Within r2SCAN, the (111) facet of Nb2Co7 intermetallic (space group Fmmm, no. 69) (terminated by 4 Co, with Co beneath) is found to have a workfunction of 4.6 eV.

The (100) surface of Pt5InP (space group P4/mmm) (ending in half a plane of Pt2In over Pt3P) was studied in r2SCAN, where its mean in-plane tensile surface stress equals 1.4 N/m.

Within r²SCAN with HSE06 band edges, the sulfur self-interstitial in chalcopyrite CuAlS2 (in the growth environment that most promotes this defect) (remark: further charges may be stable) is found to have a defect formation energy ΔHD,q (q = 0, EF = EV) of 2.58 eV, a defect formation energy ΔHD,q (q = -1, EF = EV) of 4.54 eV and a defect formation energy ΔHD,q (q = -2, EF = EV) of 6.95 eV.

The (001) facet of Bi6MgNb3O18 (bismuth magnesium niobium oxide) (space group P1, no. 1) (terminated by 2 O, with 2 Bi beneath, from the bulk band edges) was studied in HSE06, where its E_vac − E_CBM equals 4.8 eV.